At the DFT-r2SCAN level, orthorhombic Cs2AgAs (#63) ((001) biaxial strain, ε = +3%) shows a longest Ag–neighbour distance in the first coordination sphere of 2.550 Å and a strain component in the direction normal to (001) of -2.577 %.